Calculated properties

Within r2SCAN, the neutral carbon vacancy (next to 3 Hf and 3 Sc) in trigonal Sc$_3$HfC$_2$S$_2$ (P3m1, No. 156) (cell size N$_{atoms}$ = 32) is found to have an average outward breathing displacement of the defect's nearest neighbours of 0.083 Å and a maximum host-atom displacement of 0.095 Å.
monoclinic Ti$_6$AsPO (Cm, No. 8) was studied in r2SCAN, where its ρ$_{calc}$ equals 5.325 g/cm3, its average nearest-neighbor distance equals 2.292 Å, its lattice constant a equals 9.899 Å, its b-axis lattice constant equals 3.313 Å, its length of lattice vector c equals 7.781 Å and its lattice parameter β (conventional cell) equals 91.17 deg.
A platinum-on-palladium substitution in cubic ThPdPb (F$\bar{4}$3m, No. 216) (1 of 8 replaced) was studied in HSE06 (remark: doubtful: it includes the strain energy of another functional's geometry), where its substitution energy E$_{sub}$ equals -0.55 eV.
Al substituting for Cd in CsAgCdTe2 (I-4m2) (1 in 5) was studied in MACE-MPA-0 (machine-learned potential), where its substitution energy E$_{sub}$ equals 0.29 eV.
Within LDA, a ruthenium-on-tantalum substitution (site 1 of 2) in triclinic BiTaO$_4$ (P$\bar{1}$, No. 2) (1 of 4 replaced) is found to have a total magnetization of the cell of 3 Bohr magnetons.
Within Stillinger-Weber (force field), trigonal CdHg$_5$Se$_6$ (P31m, No. 157) is found to have a bulk elastic modulus of 52 GPa.
Within r2SCAN+D3(BJ)+SOC, La4YIn5 (P4/mmm) is found to have a near-Fermi-level density of states (DOS, window half-width ≈ 0.2 eV) of 0.497 states/eV per atom.
Within HSE06, tetragonal Zn$_4$P$_2$BrCl (I$\bar{4}$, No. 82) is found to have a hole eff. mass (directional harmonic avg.) of 0.814 mₑ and a Zn$_2$PBr–Zn$_2$PCl mixing energy (I$\bar{4}$2d endmembers as reference) of 2.687 meV atom⁻¹.
cubic KNa$_2$GaH$_6$ (Fm$\bar{3}$m, No. 225) was studied in SG4, where its average high-frequency dielectric constant equals 3.587, its polarization-averaged long-wavelength refractive index equals 1.894 and its birefringence (n$_e$ − n$_o$) equals 0.000.
orthorhombic Na$_2$AgP (Cmcm, No. 63) was studied in r2SCAN+D3(BJ), where its calculated largest spacing between adjacent energy levels near the Fermi level equals 0.969 eV and its calculated energy gap between occupied and unoccupied states equals 0.969 eV.
Within sX-LDA, Mg4La2IrCu (Amm2) is found to have a near-Fermi-level density of states (DOS, window half-width ≈ 0.4 eV) of 0.529 states/eV per atom.
A neutral Sc vacancy in Na2YScSe4 (P2/m) (32-atom cell, from the pure elements) was studied in AM05 (remark: doubtful: it includes the strain energy of another functional's geometry), where its E$_f$ equals 7.54 eV.
Within r2SCAN, monoclinic Cu$_8$Al$_3$ (C2/m, No. 12) is found to have a lattice constant a of 8.253 Å, a b-axis lattice constant of 3.560 Å, a length of lattice vector c of 9.394 Å and a lattice parameter β (conventional cell) of 104.8 deg.
Within r2SCAN, a magnesium-on-silver substitution in tetragonal WPt$_6$Ag (P4/mmm, No. 123) (1 of 4 replaced) is found to have a near-Fermi-level density of states (DOS, window half-width ≈ 0.4 eV) of 0.595 states/eV per atom.
Within PBEsol, the (001) surface of Zr2VMnGe2 (P-4m2) (14.1 Å film) is found to have a surface formation energy of 2.01 J m-2.
Within HSE06, a neutral native nitrogen interstitial in tetragonal Ti$_2$CrCN$_2$ (I4mm, No. 107) (cell size N$_{atoms}$ = 30) (remark: not the ground state) is found to have a near-Fermi-level density of states (DOS, window half-width ≈ 0.4 eV) of 0.139 states/eV per atom, a spin polarization P close to the Fermi level of -53.20 %, a total magnetization of the cell of 12.42 Bohr magnetons and a largest atomic spin magnetic moment of 2.469 Bohr magnetons.
Within HSE06, a (001)-oriented triclinic Ba$_2$PN$_3$ surface (P$\bar{1}$, No. 2) (film 12.5 angstroms in thickness) is found to have an average nearest-neighbor distance of 1.980 Å, a film thickness measured between the outermost atomic centers of 11.03 Å and a shortest interatomic distance of 1.593 Å.
trigonal EuMg$_2$Sb$_2$ (P$\bar{3}$m1, No. 164) was studied in r2SCAN, where its near-Fermi-level density of states (DOS, window half-width ≈ 0.4 eV) equals 1.034 states/eV per atom, its spin polarization P close to the Fermi level equals 98.59 % and its largest atomic spin magnetic moment equals 6.924 Bohr magnetons.
Within r2SCAN+SOC, a (10$\bar{1}$1)-oriented rhombohedral ordered Ga$_{0.4}$Al$_{0.6}$ surface (R$\bar{3}$m, No. 166) (film 7.5 angstroms in thickness) (remark: doubtful: it includes the strain energy of another functional's geometry) is found to have a surface formation energy of 0.72 J m-2.
monoclinic ordered InP$_{0.8}$Sb$_{0.2}$ (Cm, No. 8) was studied in r2SCAN+D3(BJ)-ATM, where its average volume per atom equals 27.1 Å3/atom.
Within r2SCAN, orthorhombic Sr$_2$FeO$_3$ (Immm, No. 71) is found to have a total magnetic moment per atom of 0.67 μB/atom.
The (110) surface of YSc4Pd5 (P4/mmm) (7.0 Å film) was studied in PBEsol, where its near-Fermi-level density of states (DOS, window half-width ≈ 0.2 eV) equals 0.655 states/eV per atom.
Within r2SCAN, triclinic CdPbHg$_2$Zn$_2$S$_6$ (P1, No. 1) is found to have an average bond length from Pb to its 4 closest atoms of 2.906 Å.
A gallium-on-copper substitution in orthorhombic Ca$_2$CuO$_3$ (Immm, No. 71) (1 of 5 replaced) was studied in r2SCAN, where its lattice constant a equals 3.240 Å, its b-axis lattice constant equals 3.807 Å, its length of lattice vector c equals 12.20 Å, its avg. dopant–NN distance (4 neighbors) equals 1.886 Å and its atomic volume change ΔΩ/Ω$_0$ equals 1.170 %.